Simulation summary

Within B3LYP-D4/C-PCM, the fourth transition state in the aqueous cleavage of the Si-Si bond of SiF3-SiH3 (a cluster model of silicon) by OH⁻ (3 further explicit waters, etchant at 1 mol/L, associative path; at this point: 2 H transfers) is found to have a Si–Si(leaving group) distance of 4.199 Å and an imaginary-mode frequency ν<sub>i</sub> (magnitude) of 262 1/cm. Within B3LYP-D4/C-PCM, the second transition state in the aqueous oxidation of the Si-Si bond of Si(AsH2)(SiH3)(OH)-SiH3 (a cluster model of silicon with arsenic) by peracetic acid (3 further explicit waters, etchant at 1 mol/L, multistep oxidation; at this point: Si-O forms, Si-Si breaks and O-O breaks) is found to have a Si–Si(leaving group) distance of 2.414 Å and an imaginary-mode frequency ν<sub>i</sub> (magnitude) of 418 1/cm.